Relaxed structures from a DFT study of an ordered monolayer of the thiol C11H24OS (R-SH → RS* + ½ H2, R = 11-hydroxyundecyl) on bare Ni(111)

They can include metastable forms, forms that only their symmetry keeps from distorting, and reference structures, such as a clean host or a free molecule. Many lattices were held, and may come from another functional. Learned potentials proposed many of the starting structures, and made any amorphous part.

A slab (22 C, 46 H, 28 Ni, 2 O and 2 S atoms, net moment 17.2 μB), relaxed in rev-vdW-DF2 with the first 14 atoms held:
100
Lattice="-8.576 -2.122 0 0 -4.244 0 0 0 42" pbc="T T F"
Ni -6.126 -4.951 1
Ni -3.675 -4.951 1
Ni -7.351 -2.829 1
Ni -4.901 -2.829 1
Ni -2.45 -2.829 1
Ni 0 -2.829 1
Ni -1.225 -0.707 1
Ni -7.351 -5.659 3.001
Ni -6.126 -3.537 3.001
Ni -3.675 -3.537 3.001
Ni -1.225 -3.537 3.001
Ni -4.901 -1.415 3.001
Ni -2.45 -1.415 3.001
Ni 0 -1.415 3.001
Ni -8.573 -6.352 5.041
Ni -2.455 -4.258 5.025
Ni -7.356 -4.24 5.019
Ni -4.895 -4.248 5.023
Ni -6.131 -2.136 5.031
Ni -3.68 -2.124 5.008
Ni -1.225 -2.13 5.015
Ni -6.121 -4.956 6.966
Ni -2.429 -2.864 7.006
Ni -1.22 -0.708 7.001
Ni -3.666 -4.966 7.103
Ni -4.907 -2.856 7.062
Ni -7.332 -2.804 7.093
Ni -0.017 -2.831 7.111
S -3.852 -2.104 8.791
S -8.052 -3.787 8.886
H -1.301 -4.328 9.43
H -5.817 -5.181 9.661
C -0.74 -0.849 9.998
C -5.102 -1.651 10.102
H -5.643 -2.585 10.33
H -1.443 -1.654 10.271
H -8.017 -5.75 10.905
H -3.859 -4.398 11.027
C -0.051 -0.25 11.221
C -4.393 -5.322 11.317
H -7.922 -3.114 11.645
H -3.618 -1.789 11.666
H -1.775 -3.353 11.889
H -6.154 -4.34 12.102
C -1.045 -4.072 12.311
C -5.366 -5.029 12.461
H -1.636 -0.709 12.626
H -5.886 -1.718 12.751
H -8.395 -4.664 13.237
H -4.16 -3.492 13.388
C -0.368 -3.454 13.539
C -4.68 -4.424 13.683
H -8.175 -2.033 13.919
H -3.887 -5.112 14.037
H -2.116 -2.421 14.298
H -6.438 -3.447 14.477
C -1.336 -3.112 14.675
C -5.64 -4.128 14.833
H -1.872 -4.029 14.988
H -6.153 -5.061 15.135
H -0.126 -1.562 15.584
H -4.435 -2.578 15.742
C -0.652 -2.485 15.893
C -4.954 -3.507 16.048
H -8.439 -5.293 16.26
H -4.159 -4.189 16.408
H -2.403 -1.479 16.676
H -6.707 -2.516 16.837
C -1.61 -2.162 17.041
C -5.91 -3.197 17.198
H -2.132 -3.086 17.357
H -6.427 -4.126 17.508
H -0.398 -0.607 17.937
H -4.697 -1.646 18.093
C -0.921 -1.53 18.252
C -5.221 -2.569 18.408
H -0.129 -2.212 18.619
H -4.432 -3.253 18.776
H -2.67 -4.769 19.028
H -6.969 -5.804 19.177
C -1.876 -1.202 19.4
C -6.18 -2.241 19.552
H -2.394 -2.125 19.724
H -6.703 -3.162 19.869
H -0.66 -3.878 20.276
H -4.954 -4.93 20.432
C -1.177 -0.557 20.597
C -5.485 -1.6 20.753
H -0.401 -1.237 20.994
H -4.722 -2.289 21.16
H -2.954 -3.81 21.346
H -7.264 -4.835 21.471
C -2.133 -4.454 21.722
C -6.451 -5.478 21.863
H -2.592 -1.128 22.135
H -6.921 -2.143 22.281
O -1.387 -3.759 22.741
O -5.71 -4.776 22.881
H -1.995 -3.566 23.479
H -6.324 -4.565 23.608

A slab (22 C, 46 H, 28 Ni, 2 O and 2 S atoms, net moment 17.1 μB), relaxed in rev-vdW-DF2 with the first 14 atoms held:
100
Lattice="-8.576 -2.122 0 0 -4.244 0 0 0 42" pbc="T T F"
Ni -6.126 -4.951 1
Ni -3.675 -4.951 1
Ni -7.351 -2.829 1
Ni -4.901 -2.829 1
Ni -2.45 -2.829 1
Ni 0 -2.829 1
Ni -1.225 -0.707 1
Ni -7.351 -5.659 3.001
Ni -6.126 -3.537 3.001
Ni -3.675 -3.537 3.001
Ni -1.225 -3.537 3.001
Ni -4.901 -1.415 3.001
Ni -2.45 -1.415 3.001
Ni 0 -1.415 3.001
Ni -4.906 -4.254 5.026
Ni -7.354 -4.232 5.036
Ni -2.457 -4.244 5.005
Ni -6.133 -2.118 5.02
Ni -3.67 -2.121 5.024
Ni -1.227 -2.137 5.035
Ni -0.004 -0.003 5.011
Ni -4.897 -2.82 6.968
Ni 0 -2.836 7.045
Ni -1.223 -0.736 6.991
Ni -3.689 -4.974 7.065
Ni -6.103 -4.901 7.071
Ni -7.382 -2.836 7.085
Ni -2.441 -2.841 7.099
S -7.156 -5.685 8.8
S -2.763 -4.15 8.828
H -4.672 -2.775 9.524
H -0.357 -1.976 9.468
C -8.336 -4.853 10.008
C -4.032 -3.513 10.039
H -4.655 -4.384 10.305
H -0.438 -3.542 10.32
H -6.982 -3.387 10.828
H -2.763 -2.018 10.924
C -7.583 -4.244 11.185
C -3.325 -2.915 11.246
H -6.87 -4.982 11.597
H -2.575 -3.634 11.628
H -0.713 -0.968 11.87
H -5.061 -1.857 11.991
C -8.547 -3.796 12.293
C -4.294 -2.558 12.375
H -0.553 -2.547 12.642
H -4.842 -3.466 12.691
H -7.305 -2.242 13.156
H -3.065 -1.018 13.268
C -7.849 -3.145 13.491
C -3.593 -1.939 13.584
H -7.074 -3.834 13.88
H -2.804 -2.63 13.942
H -1.014 -4.218 14.24
H -5.332 -5.174 14.382
C -0.229 -0.653 14.628
C -4.539 -1.616 14.74
H -0.762 -1.562 14.968
H -5.061 -2.539 15.058
H -7.594 -5.442 15.488
H -3.313 -4.312 15.625
C -8.111 -2.118 15.823
C -3.835 -0.99 15.944
H -7.313 -2.79 16.196
H -3.041 -1.676 16.3
H -1.279 -3.223 16.609
H -5.563 -4.215 16.753
C -0.48 -3.898 16.977
C -4.775 -4.911 17.105
H -0.997 -0.573 17.315
H -5.306 -1.587 17.416
H -7.839 -4.445 17.829
H -3.516 -3.394 17.995
C -8.351 -5.366 18.167
C -4.063 -4.302 18.313
H -7.549 -6.039 18.529
H -3.289 -5.008 18.673
H -1.513 -2.237 18.968
H -5.742 -3.206 19.122
C -0.708 -2.905 19.331
C -4.998 -3.95 19.471
H -1.213 -3.826 19.68
H -5.581 -4.844 19.76
H -8.071 -3.43 20.159
H -3.62 -2.55 20.387
C -8.558 -4.361 20.502
C -4.256 -3.401 20.692
H -7.757 -5.024 20.876
H -3.577 -4.178 21.091
H -1.783 -1.329 21.303
H -5.84 -2.127 21.458
C -0.905 -1.905 21.66
C -5.178 -2.936 21.813
H -1.279 -2.835 22.126
H -5.831 -3.754 22.164
O -0.157 -1.123 22.613
O -4.44 -2.375 22.92
H -0.656 -1.094 23.449
H -4.135 -3.118 23.473

A slab (22 C, 46 H, 28 Ni, 2 O and 2 S atoms, net moment 17.2 μB), relaxed in rev-vdW-DF2 with the first 14 atoms held:
100
Lattice="-8.576 -2.122 0 0 -4.244 0 0 0 42" pbc="T T F"
Ni -6.126 -4.951 1
Ni -3.675 -4.951 1
Ni -7.351 -2.829 1
Ni -4.901 -2.829 1
Ni -2.45 -2.829 1
Ni 0 -2.829 1
Ni -1.225 -0.707 1
Ni -7.351 -5.659 3.001
Ni -6.126 -3.537 3.001
Ni -3.675 -3.537 3.001
Ni -1.225 -3.537 3.001
Ni -4.901 -1.415 3.001
Ni -2.45 -1.415 3.001
Ni 0 -1.415 3.001
Ni -2.456 -4.252 5.03
Ni -7.355 -4.24 5.014
Ni -4.899 -4.231 5.023
Ni 0.001 -4.24 5.031
Ni -6.127 -2.127 5.033
Ni -3.675 -2.117 5.025
Ni -1.233 -2.134 5.025
Ni -6.117 -4.944 6.985
Ni -1.241 -0.707 7.008
Ni -8.569 -4.962 7.061
Ni -3.703 -4.951 7.086
Ni -2.441 -2.878 7.079
Ni -7.286 -2.822 7.089
Ni -4.885 -2.808 7.087
S -8.443 -3.575 8.738
S -3.482 -2.095 8.838
H -4.952 -3.887 9.627
H -7.02 -5.226 9.814
C -4.566 -2.97 10.097
C -7.687 -4.443 10.207
H -5.409 -2.284 10.285
H -7.084 -3.669 10.707
H -0.664 -3.743 10.684
H -2.97 -3.974 11.147
C -0.166 -2.874 11.152
H -0.953 -2.113 11.316
C -3.798 -3.28 11.38
H -3.337 -2.354 11.776
H -5.166 -4.826 12.032
H -7.285 -1.856 12.323
C -4.721 -3.898 12.439
C -8.106 -5.376 12.495
H -5.572 -3.211 12.618
H -7.627 -4.479 12.93
H -0.96 -0.518 13.109
C -0.508 -3.834 13.513
H -3.216 -4.914 13.627
H -1.345 -3.125 13.657
C -4.056 -4.211 13.782
H -3.608 -3.287 14.198
H -5.47 -1.49 14.385
H -7.578 -2.698 14.714
C -5.033 -4.805 14.8
C -8.43 -6.25 14.864
H -5.883 -4.108 14.936
H -7.991 -5.317 15.267
H -1.251 -1.411 15.491
C -0.809 -0.478 15.896
H -1.658 -4.028 16.049
H -3.564 -1.563 16.037
C -4.411 -5.107 16.165
H -3.974 -4.179 16.585
H -5.833 -2.383 16.758
H -7.866 -3.576 17.087
C -5.398 -1.455 17.174
C -0.153 -0.778 17.244
H -6.247 -5.002 17.313
H -8.31 -6.212 17.667
H -1.543 -2.33 17.807
C -1.112 -1.409 18.25
H -3.908 -2.451 18.378
H -1.968 -0.727 18.412
C -4.756 -1.756 18.528
H -4.311 -5.07 18.936
H -6.15 -3.283 19.178
H -8.188 -4.54 19.441
C -5.698 -2.356 19.576
C -0.487 -1.759 19.603
H -6.538 -1.662 19.768
H -1.881 -3.353 20.015
H -0.1 -0.842 20.085
C -1.49 -2.451 20.523
H -4.113 -3.342 20.654
H -2.343 -1.773 20.689
C -4.948 -2.655 20.873
H -4.49 -1.726 21.264
H -8.551 -5.527 21.749
H -6.204 -4.24 21.665
C -0.94 -2.881 21.879
C -5.76 -3.279 21.99
H -6.589 -2.617 22.311
O -1.789 -3.832 22.54
H -0.765 -1.993 22.516
H -2.659 -3.43 22.748
O -4.836 -3.49 23.079
H -5.249 -4.05 23.761

A slab (11 C, 23 H, 16 Ni, 1 O and 1 S atoms, net moment 10.1 μB), relaxed in rev-vdW-DF2 with the first 8 atoms held:
52
Lattice="-2.4503 4.244 0 -4.9006 0 0 0 0 42" pbc="T T F"
Ni -4.901 1.415 1
Ni -2.45 1.415 1
Ni -6.126 3.537 1
Ni -3.675 3.537 1
Ni -3.675 0.707 3.001
Ni -1.225 0.707 3.001
Ni -4.901 2.829 3.001
Ni -2.45 2.829 3.001
Ni -2.452 0.002 5.006
Ni -6.125 2.125 5.011
Ni -3.682 2.127 5.025
Ni -0.008 0.004 5.05
Ni -2.442 1.413 6.983
Ni -6.134 3.548 7.019
Ni -4.89 1.378 7.09
Ni -3.652 3.553 7.085
S -4.743 2.73 8.758
H -2.58 2.155 9.753
H -3.961 0.166 10.228
C -3.596 2.283 10.161
H -3.612 3.174 10.813
C -4.09 1.045 10.884
H -5.177 1.14 11.076
H -2.26 0.824 12.027
C -3.353 0.839 12.208
H -5.974 2.929 12.287
H -3.537 1.709 12.867
C -6.21 3.802 12.926
H -2.41 3.791 13.056
H -4.437 3.68 14.163
C -5.537 3.638 14.287
H -5.646 1.48 14.36
H -3.348 0.259 14.927
C -5.915 2.344 14.999
H -2.116 2.299 15.114
H -4.154 2.241 16.252
H -0.449 0.031 16.433
C -5.255 2.189 16.367
H -5.53 3.051 17.005
C -0.728 0.89 17.074
H -1.829 0.837 17.182
H -3.876 0.796 18.342
C -4.976 0.733 18.446
H -2.621 2.809 18.486
H -5.267 1.581 19.093
C -2.9 3.665 19.129
H -3.996 3.615 19.262
H -6.032 3.538 20.372
C -2.233 3.495 20.478
O -2.639 2.218 21.019
H -0.081 0.075 21.156
H -2.113 2.046 21.821

A slab (11 C, 23 H, 16 Ni, 1 O and 1 S atoms, net moment 9.8 μB), relaxed in rev-vdW-DF2 with the first 8 atoms held:
52
Lattice="-4.9006 0 0 0 -4.244 0 0 0 42" pbc="T T F"
Ni -2.45 -2.829 1
Ni 0 -2.829 1
Ni -3.675 -0.707 1
Ni -1.225 -0.707 1
Ni -3.675 -3.537 3.001
Ni -1.225 -3.537 3.001
Ni -2.45 -1.415 3.001
Ni 0 -1.415 3.001
Ni -2.451 -4.235 5.038
Ni -3.674 -2.117 5.009
Ni -1.227 -2.117 5.007
Ni 0 -0.004 5.031
Ni -2.448 -2.822 7.047
Ni -0.002 -2.837 6.989
Ni -3.724 -0.695 7.069
Ni -1.186 -0.695 7.066
S -2.475 -1.381 8.702
H -0.693 -3.447 10.036
H -3.175 -3.322 9.988
C -2.578 -2.432 10.239
C -1.2 -2.79 10.767
H -0.589 -1.872 10.85
H -3.136 -1.81 10.96
H -1.921 -0.144 12.04
C -1.305 -3.474 12.133
H -4.308 -0.268 12.08
C -4.861 -3.833 12.759
H -4.241 -2.922 12.845
H -1.857 -2.812 12.829
H -0.716 -1.156 14.048
H -3.1 -1.272 14.136
C -0.101 -0.24 14.135
H -0.669 -3.804 14.799
C -3.669 -0.585 14.794
H -3.053 -3.913 14.876
H -4.439 -2.134 16.093
H -1.923 -2.25 16.176
C -3.822 -1.219 16.175
C -2.49 -1.564 16.836
H -4.389 -0.531 16.832
H -1.874 -0.648 16.916
H -3.261 -3.114 18.137
H -0.736 -3.234 18.173
C -2.64 -2.202 18.216
C -1.296 -2.559 18.847
H -3.201 -1.519 18.882
H -0.674 -1.653 18.967
H -2.062 -4.152 20.094
C -1.437 -3.245 20.192
O -0.112 -3.587 20.658
H -1.943 -2.576 20.917
H -0.194 -4.237 21.379

A slab (11 C, 23 H, 16 Ni, 1 O and 1 S atoms, net moment 10 μB), relaxed in rev-vdW-DF2 with the first 8 atoms held:
52
Lattice="-2.4503 4.244 0 -4.9006 0 0 0 0 42" pbc="T T F"
Ni -4.901 1.415 1
Ni -2.45 1.415 1
Ni -6.126 3.537 1
Ni -3.675 3.537 1
Ni -3.675 0.707 3.001
Ni -1.225 0.707 3.001
Ni -4.901 2.829 3.001
Ni -2.45 2.829 3.001
Ni -4.898 0.003 5.03
Ni -2.457 0.001 5.008
Ni -3.68 2.112 5.031
Ni -1.232 2.125 5.011
Ni -3.683 3.535 6.98
Ni -4.921 1.411 7.077
Ni -2.482 1.396 7.06
Ni -6.133 3.579 7.082
S -6.118 2.203 8.741
H -3.928 2.044 9.836
C -4.963 2.032 10.214
H -2.619 4.131 10.335
H -5.145 2.937 10.819
C -5.294 0.76 10.977
H -1.482 0.729 11.179
H -3.445 0.693 12.115
C -4.535 0.652 12.304
H -2.164 2.738 12.443
H -4.766 1.531 12.936
C -2.425 3.616 13.066
H -3.522 3.563 13.21
H -5.539 3.558 14.292
C -6.637 3.501 14.426
H -1.81 1.343 14.552
H -4.458 0.131 15.05
C -2.091 2.216 15.172
H -3.191 2.156 15.29
H -5.23 2.161 16.431
C -1.43 2.1 16.545
H -3.951 4.185 16.666
H -6.615 2.972 17.165
C -1.789 0.814 17.285
H -2.89 0.751 17.396
H -4.936 0.77 18.555
C -1.135 0.7 18.662
H -3.658 2.776 18.769
H -1.434 1.562 19.286
C -3.945 3.648 19.385
H -5.04 3.589 19.523
H -2.174 3.569 20.63
C -3.274 3.526 20.739
O -3.675 2.266 21.322
H -1.124 0.126 21.391
H -3.146 2.119 22.127

A slab (11 C, 23 H, 20 Ni, 1 O and 1 S atoms, net moment 12.3 μB), relaxed in rev-vdW-DF2 with the first 10 atoms held:
56
Lattice="-6.1257 2.122 0 0 -4.244 0 0 0 42" pbc="T T F"
Ni -2.45 -2.829 1
Ni 0 -2.829 1
Ni -3.675 -0.707 1
Ni -1.225 -0.707 1
Ni -4.901 1.415 1
Ni -1.225 -3.537 3.001
Ni -4.901 -1.415 3.001
Ni -2.45 -1.415 3.001
Ni 0 -1.415 3.001
Ni -3.675 0.707 3.001
Ni -0.002 -4.231 5.018
Ni -3.684 -2.12 5.037
Ni -1.222 -2.125 5.012
Ni -4.897 0.007 5.018
Ni -2.46 -0.007 5.026
Ni -2.426 -2.825 6.998
Ni -1.235 -0.694 6.994
Ni -0.017 -2.813 7.068
Ni -3.631 -0.727 7.1
Ni -4.916 1.445 7.062
S -4.869 -0.038 8.742
H -1.617 -3.077 9.6
H -5.53 -1.924 10.096
C -5.68 -0.84 10.225
H -1.156 -1.501 10.254
C -1.019 -2.591 10.397
H -5.079 -0.495 11.083
H -3.624 1.158 11.253
C -1.53 -2.998 11.781
H -3.098 -1.518 11.868
H -1.411 0.154 11.918
C -2.986 -2.609 12.022
H -0.897 -2.529 12.56
H -5.582 1.192 12.969
C -3.467 -2.981 13.424
H -5.024 -1.485 13.556
H -3.355 0.171 13.575
C -4.911 1.669 13.71
H -2.803 -2.51 14.174
H -1.355 -0.936 14.676
C -5.371 1.308 15.123
H -0.828 -3.587 15.222
H -5.242 0.221 15.288
C -0.693 -0.427 15.404
H -4.716 -2.44 15.863
H -3.23 -0.991 16.27
C -1.152 -0.762 16.825
H -2.822 0.621 16.866
H -0.965 -1.836 17.024
C -2.635 -0.457 17.033
H -0.536 -0.196 17.551
C -3.156 -0.855 18.408
O -4.588 -0.759 18.512
H -4.84 0.185 18.484
H -2.921 -1.915 18.609
H -2.665 -0.26 19.203

A slab (11 C, 23 H, 20 Ni, 1 O and 1 S atoms, net moment 12.4 μB), relaxed in rev-vdW-DF2 with the first 10 atoms held:
56
Lattice="-6.1257 2.122 0 0 -4.244 0 0 0 42" pbc="T T F"
Ni -2.45 -2.829 1
Ni 0 -2.829 1
Ni -3.675 -0.707 1
Ni -1.225 -0.707 1
Ni -4.901 1.415 1
Ni -1.225 -3.537 3.001
Ni -4.901 -1.415 3.001
Ni -2.45 -1.415 3.001
Ni 0 -1.415 3.001
Ni -3.675 0.707 3.001
Ni -3.686 -2.12 5.023
Ni -1.225 -2.127 5.004
Ni -4.898 0.01 5.042
Ni -2.461 -0.006 5.023
Ni -6.123 2.12 5.02
Ni -2.431 -2.848 6.994
Ni -0.022 -2.824 7.007
Ni -1.219 -0.716 7.002
Ni -3.644 -0.717 7.086
Ni -4.913 1.401 7.113
S -4.394 -1.672 8.883
H -2.556 -3.275 9.173
H -1.555 -1.038 9.733
C -3.071 -2.562 9.849
C -2.071 -1.635 10.513
H -0.483 -3.092 10.614
H -3.631 1.08 10.586
H -2.592 -0.92 11.176
C -1.037 -2.434 11.309
H -5.661 1.238 11.355
H -1.556 -3.101 12.024
C -0.044 -1.558 12.069
H -4.586 -0.901 12.134
H -0.589 -0.898 12.77
C -5.136 -0.252 12.843
H -3.607 -2.967 12.951
H -5.658 -0.943 13.532
C -4.144 0.594 13.638
H -2.59 -0.907 13.729
H -4.698 1.253 14.334
C -3.132 -0.237 14.424
H -1.566 -2.99 14.508
H -3.667 -0.902 15.126
C -2.123 0.602 15.207
H -0.619 -0.942 15.329
H -2.662 -2.959 15.89
C -1.137 -0.244 16.012
H -5.682 -0.886 16.052
H -1.704 -0.872 16.723
C -0.1 -3.655 16.764
H -4.728 1.147 16.819
H -0.603 -2.979 17.479
C -5.217 -2.385 17.51
O -4.228 -1.513 18.102
H -5.717 1.26 18.295
H -3.615 -2.07 18.617

A slab (11 C, 23 H, 20 Ni, 1 O and 1 S atoms, net moment 12.4 μB), relaxed in rev-vdW-DF2 with the first 10 atoms held:
56
Lattice="-6.1257 2.122 0 0 -4.244 0 0 0 42" pbc="T T F"
Ni -2.45 -2.829 1
Ni 0 -2.829 1
Ni -3.675 -0.707 1
Ni -1.225 -0.707 1
Ni -4.901 1.415 1
Ni -1.225 -3.537 3.001
Ni -4.901 -1.415 3.001
Ni -2.45 -1.415 3.001
Ni 0 -1.415 3.001
Ni -3.675 0.707 3.001
Ni -0.009 -4.234 5.044
Ni -3.682 -2.129 5.003
Ni -1.221 -2.119 5.024
Ni -4.909 -0.003 5.018
Ni -2.446 -0.007 5.024
Ni -2.481 -2.846 6.996
Ni -3.694 -0.718 7.001
Ni -4.891 1.415 7.007
Ni -0.001 -2.846 7.118
Ni -1.271 -0.719 7.1
S -0.509 -1.679 8.894
H -2.324 -3.292 9.251
H -3.328 -1.05 9.824
C -1.803 -2.568 9.908
H -1.217 -3.152 10.64
C -2.791 -1.641 10.594
H -4.38 1.149 10.744
H -2.257 -0.92 11.241
C -3.806 -2.437 11.423
H -5.295 -0.873 11.517
H -3.269 -3.104 12.125
C -4.777 -1.56 12.213
H -0.253 -0.886 12.3
H -4.21 -0.913 12.909
C -5.805 1.872 13.002
H -1.195 -2.955 13.153
H -5.276 1.169 13.674
C -0.649 -3.645 13.824
H -2.207 -0.896 13.94
H -0.075 -2.995 14.513
C -1.652 -0.23 14.628
H -3.216 -2.985 14.734
H -1.109 -0.9 15.319
C -2.647 0.61 15.428
H -4.138 -0.947 15.583
H -2.1 -2.949 16.102
C -3.622 -0.232 16.252
H -5.225 1.225 16.25
H -3.05 -0.839 16.978
C -4.669 0.611 16.983
H -0.01 -3.106 17.117
H -4.16 1.314 17.669
C -5.671 -0.226 17.768
O -0.652 -1.586 18.285
H -5.153 -0.763 18.59
H -0.3 -0.843 18.81
